First-principles data

cyclo[CH2CH2CH2CHCH](ads) on Rh(111)
functional: rev-vdW-DF2
closest C(ads)–Rh(surf) contact: 2.17 Å
length of the longest C-C bond within the adsorbed species: 1.54 Å